LiNbO3-type zinc metastannate, (11-20) plane strained biaxially by +3% by EV93 => average high-frequency dielectric constant 4.575, zero-frequency electronic refractive index (directional average) 2.139
tetragonal calcium selenogallate in I422, tetragonal by DFT (r2SCAN) => me* 0.33 mₑ
SrHSBr in P63mc by hybrid DFT (HSE06) => computed min. direct gap 5.182 eV
tetragonal AlHfTaO6 in P4_2nm, tetragonal by DFT (PBEsol) => incompressibility 224 GPa
tetragonal PdIr7Si4 in I-42m, tetragonal by DFT (PBEsol) => lowest zone-center optical phonon frequency (negative if imaginary) 96.56 cm-1
trigonal SrAg2Te2 in P-3m1, trigonal by SCAN => orientationally averaged effective hole mass (harmonic average) 0.238 mₑ
hexagonal CdV4GaC2 in P-6m2, hexagonal by DFT (r2SCAN) => computed Eg 0.00 eV
TaW3 in P2/m by rMS-RPBEl => formation enthalpy -0.08 eV atom⁻¹
B7NP6 in I-4m2 by DFT (PBEsol) => volume 10.7 Å³ per atom
orthorhombic AlHBr in Immm, orthorhombic by DFT (r2SCAN) (remark: doubtful: it relaxed to a cell whose proportions differ from the given one's by over 8%) => volume 28.0 Å³ per atom
orthorhombic Ga3BNP3 in Amm2, orthorhombic by DFT (r2SCAN) => volume 15.6 Å³ per atom
monoclinic Zn4AsPN6 in Cm, monoclinic by MACE-MPA-0 (machine-learned potential) => volume 11.4 Å³ per atom
tetragonal AgCuIn2Te4 in I-42m, tetragonal, biaxially strained by +2% in the (001) plane, cell otherwise fixed by hybrid DFT (HSE06) => computed min. direct gap 0.596 eV, strain energy Es 7.365 meV/atom, mean in-plane stress σ∥ (positive = tensile) 1.747 GPa
Hf2CTe in R-3m by DFT (PBEsol) => bulk resistivity at room temperature 29.2 μΩ·cm
triclinic C2ClNO in P-1, triclinic, pressurized to 1.5 GPa by r²SCAN+D3(BJ) => computed Eg 3.43 eV
tetragonal SrGa2SiN4 in I-42m, tetragonal, constrained to the CaGa2SiN4 lattice by HSE06+BSE => refractive index at 589 nm including excitonic effects 2.433
trigonal HfSn3S3Se5 in P3m1, trigonal, +1% [11-20] uniaxial strain by r²SCAN+D3(BJ) => strain averaged over the two transverse directions -0.258 %
orthorhombic LaNi3Rh2 in Cmmm, orthorhombic by DFT (LDA) => D(E) averaged from about 0.2 eV below to about 0.2 eV above EF 1.091 states/eV per atom
MgCu2SiS4 in Pmn21, +1.5% biaxial strain in the (001) plane by HSE06+BSE => refractive index at 589 nm including excitonic effects 2.596
cubic niobium metal in Im-3m, cubic by HSE03+SOC => computed Eg 0.00 eV; vs experiment: band gap 0 eV (a metal, no gap)
orthorhombic TaNi5 in Cmmm, orthorhombic, biaxially strained by -2.25% in the (001) plane, cell otherwise fixed by hybrid DFT (HSE06) => D(E) averaged from about 0.2 eV below to about 0.2 eV above EF 0.416 states/eV per atom, strain energy Es 19.16 meV/atom, mean in-plane stress σ∥ (positive = tensile) -12.64 GPa
KLa2NbO6 in C2/m by MACE-MPA-0 (machine-learned potential) => volume 16.2 Å³ per atom
trigonal Cd3Ga3Te2SeI3 in P31m, trigonal by r²SCAN+D3(BJ) => orientationally averaged effective hole mass (harmonic average) 0.375 mₑ
cubic LiTaRuPb in F-43m, cubic by PET-MAD-S 1.6+D3(BJ) (machine-learned potential) => volume 15.8 Å³ per atom